DFT results

* magnesium molybdenum sulfide MgMo$_5$S$_8$ [F-43m], on the lattice of MgMo5Se8: DFT-r2SCAN mean distance to the nearest neighbour 2.444 Å, mean distance from the S site to its 4 nearest neighbours 2.574 Å
* scandium gallium nitride ScGa$_2$N$_3$ [Amm2], on the lattice of ScAl2N3: DFT-HSE06 calculated band gap 2.54 eV
* CH4N2O [P21212], at 2 GPa: TASK (remark: doubtful) mean electron mass 2.31 m_e
* Te2AsPCl2 [Cm]: PET-MAD-S 1.6+D3(BJ) (machine-learned potential) (remark: without LO-TO splitting) top optical phonon 324 cm-1
* intermetallic MgCuAgZn$_6$ [Cm], +1.5% biaxial strain in the (010) plane, other dimensions held: DFT-r2SCAN mean distance to the nearest neighbour 2.681 Å, shortest distance from Mg to its first shell of neighbours 2.759 Å, longest distance from Mg to its first shell of neighbours 2.908 Å
* calcium titanium nitride Ca$_4$TiN$_4$ [P-1], -3% uniaxial strain along [001]: DFT-PBEsol hole mass (harmonic mean over directions) 1.330 m_e, energy relative to the unstrained cell 3.439 meV/atom, uniaxial stress, positive in tension -2.143 GPa
* Co2V2O7 [C2/c]: EV93 net moment 0.55 μB/atom
* fcc Ar, at 4.5 GPa: r²SCAN+D3(BJ) mean electron mass 0.47 m_e; vs experiment: Ar (solid, Fm-3m) at ambient pressure: electron mass 0.45 m_e (from Wannier series of methyl iodide impurity, impurity absorption spectra)
* Ga2TaSbO8 [Cmmm]: DFT-PBEsol hole mass (harmonic mean over directions) 1.580 m_e, shear modulus (Hill average) 99.94 GPa, Young's modulus (Hill average) 257.9 GPa, Poisson's ratio (Hill average) 0.290, longitudinal speed of sound in a polycrystal 6.840 km/s
* intermetallic Mg$_2$HfIn [P4/mmm]: DFT-HSE06 calculated band gap 0.00 eV
* vanadium lead oxide VPbO$_2$ [R-3m], spins parallel: DFT-HSE06 calculated band gap 0.00 eV
* scandium platinum antimonide ScPt$_5$Sb [P4/mmm]: DFT-HSE06 energy of formation -0.95 eV/atom
* thallium nickel indium fluoride TlNiInF$_6$ [P312]: TPSS net moment 0.22 μB/atom
* zirconium nickel germanide ZrNi$_6$Ge$_6$ [P6/mmm]: DFT-PBEsol density 8.561 g/cm³, mean distance to the nearest neighbour 2.444 Å, lattice constant a 5.045 Å, lattice constant c 7.738 Å, mean distance from the Zr site to its 20 nearest neighbours 3.043 Å
* magnesium cadmium zinc phosphide MgCdZn$_4$P$_4$ [C2/m]: vdW-DF-cx (remark: doubtful: it includes the strain energy of another functional's geometry) energy of formation -0.21 eV/atom
* VCu6In [P4/mmm]: PBEsol+DMFT (remark: not the ground state) largest lasting moment of a d shell in the paramagnet 2.475 μB, largest instantaneous moment of a d shell 2.925 μB
* SrCoSn2Ge [I4mm]: PET-OMat-S (machine-learned potential) lowest optical phonon at the zone centre (negative if imaginary) 81.38 cm⁻¹
* Ir2CoNiAl4 [P4mm]: DFT-r2SCAN net moment 0.11 μB/atom
* P$_4$SO$_6$ [P2$_1$/c], at 3 GPa: rVV10 mean electron mass 1.27 m_e
* SrAg$_2$GeS$_2$Se$_2$ [P1], -3% biaxial strain in the (010) plane: evGW@r²SCAN calculated smallest direct gap 1.368 eV
* Y$_4$CuSeS$_2$ [P2/m]: DFT-PBEsol energy of formation -1.57 eV/atom
* tantalum tungsten germanide Ta$_2$WGe$_2$ [P4/mbm], -1.5% biaxial strain in the (001) plane: WC density of states within about 0.2 eV of the Fermi level 0.524 states/eV per atom
* intermetallic Hf$_3$Ga$_2$ [P4/mbm], +3% biaxial strain in the (001) plane, other dimensions held: HISS density of states within about 0.2 eV of the Fermi level 0.747 states/eV per atom, energy relative to the unstrained cell 30.12 meV/atom, mean in-plane stress, positive in tension 7.627 GPa
* intermetallic Nb$_3$Fe$_2$Ni [I4/mmm]: SevenNet-l3i5 (machine-learned potential) shear modulus (Hill average) 24.47 GPa, Young's modulus (Hill average) 70.13 GPa, elastic constant C11 228.8 GPa, elastic constant C12 142.6 GPa, elastic constant C13 157.7 GPa, elastic constant C33 203.7 GPa
* ZnInGaSnN4 [Pm]: CAM-B3LYP calculated band gap 3.50 eV
* Ga$_2$Al$_4$AsBi$_5$ [P3m1], on the lattice of Ga2Al4AsSb5: BLYP calculated band gap 0.00 eV
* C$_4$H$_{11}$NO$_2$Te [Pmn2$_1$], at 6 GPa: r²SCAN+D3(BJ) volume 7.1 Å³/atom
* CdZn5SSe5 [P3m1], -0.8% uniaxial strain along [11-20]: DFT (LDA) calculated smallest direct gap 1.141 eV
* Rb8SeSTe2 [P2/m, No. 10]: r²SCAN+rVV10 (remark: doubtful) hole mass (harmonic mean over directions) 2.691 m_e
* tantalum iron antimonide Ta$_6$FeSb$_2$ [P-62m]: TM density of states within about 0.2 eV of the Fermi level 0.582 states/eV per atom
* zirconium molybdenum tungsten oxide Zr$_2$Mo$_3$WO$_{16}$ [P1]: HSEsol calculated band gap 4.38 eV
* GeSn$_6$C [R3m]: SCAN density of states within about 0.2 eV of the Fermi level 0.294 states/eV per atom